Calculated properties

Sc2RuFeO6 (space group R3)
functional: LDA+U
remark: doubtful
density of states within about 0.2 eV of the Fermi level: 0.512 states/eV per atom
spin polarisation near the Fermi level: 94.42 %
largest spin moment on one atom: 4.036 μB

WSe3 (space group P6/mmm)
functional: GFN1-xTB (tight binding)
volume: 31.9 Å³ per atom

LiMn5O8 (space group R3m)
functional: PBE+U
largest spin moment on one atom: 4.550 μB

Cd3MgS2Se2 (space group No. 35)
functional: DFT (PBEsol)
lowest optical phonon at the zone centre (negative if imaginary): 44.41 cm⁻¹